DFT results

rev-vdW-DF2//r2SCAN+rVV10 predicts that the removal of one surface atom as SiH4(g) on Si0.5Ge0.5(100)-p(2×2) buckled dimers + 3.3 H/nm² (adsorbed on the bare surface) (1.23 nm² surface cell) (remark: not checked against measurements; an upper bound; one random arrangement of the alloy) has a lowest removal energy found among the sites, with any ligands supplied by the surface of 3.82 eV. rev-vdW-DF2//r2SCAN+rVV10 predicts that the removal of one surface atom as GaBr(g) on clean GaAs(110) surface after uptake of 1.5 Br atoms/nm² (1.35 nm² surface cell) (remark: not checked against measurements; an upper bound) has a lowest removal energy found among the sites, with any ligands supplied by the surface of 1.93 eV. RPBE//r2SCAN+rVV10 gives the removal of one surface atom as WO2F2(g) on W(110) with 7.1 F atoms per nm² coadsorbed with a pre-existing (2×1) half monolayer of O in three-fold hollow sites (1.13 nm² surface cell) (remark: not checked against measurements; a rebuilt layer, which a real surface needn't reach; an upper bound) a lowest removal energy found among the sites, with any ligands supplied by the surface of 2.78 eV. HSE06//r2SCAN+rVV10 predicts that the removal of one surface atom as NH3(g) on GaN (10-10) slab with every top Ga bonded to one NH2 and every top N to one H, plus 2.0 adsorbed HF per nm² (0.99 nm² surface cell) (remark: not checked against measurements; an upper bound) has a lowest removal energy found among the sites, with any ligands supplied by the surface of 0.32 eV.